Simulation summary

According to rev-vdW-DF2, Mg2 Si1 (10-10) (P-62m) (slab thickness = 6.1 Å) (remark: doubtful) has an average DOS within approximately ±0.2 eV of the Fermi level of 0.621 states/eV per atom. At the PBEsol level, the (11-20) surface of CaPtAs (P-6m2) (4.2 Å film) shows an average DOS within approximately ±0.2 eV of the Fermi level of 0.503 states/eV per atom. According to HSE06, the (101) surface of Nb4NiP (P4/mcc) (5.8 Å film) has an average DOS within approximately ±0.2 eV of the Fermi level of 0.773 states/eV per atom. At the r²SCAN level, Co1 Ge2 Ti1 (100) (P4/nmm) (slab thickness = 7.4 Å) shows an average DOS within approximately ±0.2 eV of the Fermi level of 0.571 states/eV per atom. At the r²SCAN level, Al2 Ir1 Rh1 (110) (Fm-3m) (slab thickness = 6.3 Å) (remark: doubtful) shows an average DOS within approximately ±0.2 eV of the Fermi level of 0.443 states/eV per atom. According to PBEsol, Ag6 Sn2 Zn1 (Immm) has an average DOS within approximately ±0.2 eV of the Fermi level of 0.318 states/eV per atom, a Hill-averaged shear modulus G_H of 18.02 GPa, an E_Hill of 50.65 GPa, a ν_VRH of 0.405, a longitudinal wave speed c_L in a polycrystal of 3.473 km/s and a polycrystalline transverse sound velocity of 1.386 km/s. At the r²SCAN level, Ba1 Gd1 O3 (R-3c) shows an average DOS within approximately ±0.2 eV of the Fermi level of 0.301 states/eV per atom, a spin polarization around the Fermi energy of 99.98 % and a largest atomic spin magnetic moment of 6.708 μB. According to MVS, Cr2 V1 W1 (110) (Fm-3m) (slab thickness = 4.2 Å) has an average DOS within approximately ±0.2 eV of the Fermi level of 1.473 states/eV per atom. At the r²SCAN level, TiNb2Si2 (P4/mbm) shows an average DOS within approximately ±0.2 eV of the Fermi level of 0.254 states/eV per atom. At the r²SCAN level, a (11-20) thin film of La1 Mg2 Sn2 Zn2 (ca. 9 Å thick, in the ordered crystal's own setting) shows an average DOS within approximately ±0.2 eV of the Fermi level of 0.371 states/eV per atom. At the SOGGA level, Sc2 Ti1 Zn3 (P4/mmm) shows an average DOS within approximately ±0.2 eV of the Fermi level of 0.964 states/eV per atom. According to HSE06, C4 N1 Zr5 (001) (Immm) (slab thickness = 16.4 Å) has an average DOS within approximately ±0.2 eV of the Fermi level of 0.174 states/eV per atom. According to WC, SrCuGe (P-6m2) has an average DOS within approximately ±0.2 eV of the Fermi level of 0.597 states/eV per atom and an average Fermi velocity of 4.905 10⁵ m/s. According to LDA, Mg1 Ni2 Zr1 (Fm-3m) has an average DOS within approximately ±0.2 eV of the Fermi level of 0.706 states/eV per atom and an average Fermi velocity of 4.566 10⁵ m/s. At the PBEsol level, C3 Hf2 V1 (110) (I4/mmm) (slab thickness = 4.5 Å) shows an average DOS within approximately ±0.2 eV of the Fermi level of 0.362 states/eV per atom. According to HISS, the (010) surface of ScZr4In (Cmmm) (7.1 Å film) has an average DOS within approximately ±0.2 eV of the Fermi level of 1.677 states/eV per atom. According to r2SCAN+rVV10, the (0001) surface of Co2Ga2Sn (P-3m1) (14.6 Å film) has an average DOS within approximately ±0.2 eV of the Fermi level of 0.735 states/eV per atom. At the LDA level, the (100) surface of Au2Cu2Sn (P4/mbm) (6.9 Å film) (remark: doubtful) shows an average DOS within approximately ±0.2 eV of the Fermi level of 0.376 states/eV per atom. According to HISS, the (001) surface of MnPt6Ni5 (P2/m) (6.5 Å film) (remark: doubtful: the cells may be in different spin or electronic states, so their differences needn't come from the stated change) has an average DOS within approximately ±0.2 eV of the Fermi level of 0.277 states/eV per atom and a spin polarization around the Fermi energy of -10.60 %. At the SOGGA level, the (110) surface of Ca5Ag4Zn (P4/mmm) (10.3 Å film) shows an average DOS within approximately ±0.2 eV of the Fermi level of 0.790 states/eV per atom. At the HSE06 level, Ag2 F5 Zn1 (001) (Cmcm) (slab thickness = 5.3 Å) shows an average DOS within approximately ±0.2 eV of the Fermi level of 0.410 states/eV per atom. According to PBEsol, the (001) surface of IrIn2O6 (Pnnm) (13.1 Å film) has an average DOS within approximately ±0.2 eV of the Fermi level of 0.575 states/eV per atom. At the optPBE-vdW level, Al3 Hf3 Ni1 Pt2 (10-10) (P-62m) (slab thickness = 6.1 Å) (remark: doubtful) shows an average DOS within approximately ±0.2 eV of the Fermi level of 0.875 states/eV per atom. According to LDA, Mg1 Ni1 P1 (100) (P4/nmm) (slab thickness = 7.5 Å) has an average DOS within approximately ±0.2 eV of the Fermi level of 0.582 states/eV per atom.